Task: estimate the r2SCAN + one-dimensional multiphonon theory with HSE06 coupling result for lithium substituting for zinc next to a missing oxygen atom in indium gallium zinc oxide (P2/m) (cations ordered, O site, first shell of 3 In + 1 Zn with mean distance 2.12 Å, m_tot = 0 μB at q = +1 and 1 μB at q = 0, metastable (not lowest-energy) state at q = +1) (remark: one charge is never the lowest (negative U); one charge would lose its carrier to a band; such values missed their lab check badly, and real capture can be far faster).
Answer: direct multiphonon hole capture cross-section at 300 K, charge state 0 1.3e-19 cm²